[r2SCAN+SOC] tetragonal AgIn5 [I4/mcm, no. 140], Cd_In defect (9-fold site), 1 in 20 (remark: doubtful: it includes the strain energy of another functional's geometry): substitutional energy = -0.1 eV
[SevenNet-l3i5 (machine-learned potential)] monoclinic TaW3S5Se3 [Pm, no. 6], Mo_W defect (next to 2 S and 4 Se), 1 in 6 (remark: doubtful: it includes the strain energy of another functional's geometry): substitutional energy = -0.4 eV
[HSE06] M-type GdTaO4 [C2/c], Lu substituting for Ta, 1 in 4: substitutional energy = 4.4 eV
[LDA] hexagonal Ca2Au3Bi [P6/mmm, no. 191], Ti_Ca defect (next to 12 Au and 2 Ca), 1 in 12 (remark: doubtful: it includes the strain energy of another functional's geometry): substitutional energy = 1.9 eV
[HSE06] rhombohedral La2PoH4 [R-3m, no. 166], Sb_Po defect, 1 in 4: substitutional energy = 1.6 eV
[MS0] epsilon-iron monosilicide, Mo_Si defect, 1 in 16 (remark: doubtful: it includes the strain energy of another functional's geometry): substitutional energy = 3.1 eV
[r2SCAN] tetragonal Ag2GaGeTe4 [I-4, no. 82], Zn_Ga defect, 1 in 4: substitutional energy = -0.4 eV
[HSE06] orthorhombic HfTi4Mo3Si8 [Pmm2, no. 25], Ge_Si defect (site 2 of 4), 1 in 16 (remark: doubtful: it includes the strain energy of another functional's geometry): substitutional energy = 0.2 eV